compound; case; functional; remark; result
4H-SiC (P63mc) with Bi on 2.78% of the C sites (1.3×10²¹ cm⁻³); periodic array of neutral dopants, site beside 4 Si (hexagonal), at the undoped r2SCAN lattice, site symmetry 3m, no spin-orbit coupling; HSE06 on r2SCAN geometries; "not checked against measurements; another form is close in energy, and other methods may prefer it; dopant states pin the Fermi level, so the carrier count is an estimate"; "spin magnetic moment per dopant atom 0.50 μ_B; μ(Bi) 0.01 μ_B; magnetic moment on the atoms neighboring Bi 0.04 μ_B"
bare Si(001)-2×1; "band of the symmetric Si-Cl stretch of Cl bonded to Si (mixed with the skeletal bend at SiH bonded to C and two Cl; one mode per cell) at the reacting site after the step SiH2Cl2(g) → SiHCl2* + H* (at the two atoms of one dimer (bare Si and bare C)), A_cell = 2.4 nm²"; r2SCAN+rVV10; the product may have lower forms; "harmonic vibrational wavenumber ν̃ 506 1/cm; ν̃_harm with H replaced by ²H 496 1/cm"
the reaction MoOF* → MoO* + F* on Mo(110); -; optB88-vdW//rev-vdW-DF2; this method puts whole depositions too far uphill; energy of reaction with all species adsorbed separately 0.50 eV
thermal ALD of Rh on Rh(211) from Rh(acac)3, then N2H4; doses: 10 Pa for 2 s then 100 Pa for 10 s, with 5 s purges, acac: acetylacetonate; a mean-field microkinetic model on rev-vdW-DF2 (worse than guessing on published processes); "this model missed its lab check; every site acts as a step edge in the model; the model has no sink for the precursor's carbon, so any that stays limits growth; no sign that the precursor is stable; the precursor may go on decomposing, so the real window may end far lower; the film may be impure; the window has gaps"; upper temperature limit of the ALD window (scanned from 50 to 400 °C) 400 °C
the gas-phase dissociation CHFI⁺ → CHF + I⁺; -; ωB97M-V//ωB97X-D3(BJ); not checked against measurements; energy of dissociation at 0 K 4.24 eV
c-[CCH2CH2CH(O)CHCH2CH2CH]* + O* → c-[CCH(O)CH2CH2CCHCH2CH2]* + OH* on Ru(0001); -; optB88-vdW//rev-vdW-DF2; not checked against measurements; energy of reaction with all species adsorbed separately 0.50 eV
SiH2N(C(CH3)(NCH3))(CH3) adsorbed on Sc/Si-terminated ScSi(010) (axes c < a < b); -; r2SCAN+rVV10//rev-vdW-DF2; "the same calculation in rev-vdW-DF2 missed its lab check; the program warned about an electronic state"; formation energy referenced to gas-phase CH4, NH3, SiH4 and H2 2.69 eV
pair of neutral Kr and Ir atoms in vacuum; lowest-lying state found, unrestricted orbitals; scalar-relativistic r2SCAN; -; "2M_S at R = 1.4 Å 1; 2M_S at R = 1.5 Å 1; 2M_S at R = 1.6 Å 1; 2M_S at R = 1.8 Å 1; 2M_S at R = 2 Å 1; 2M_S at R = 2.2 Å 1"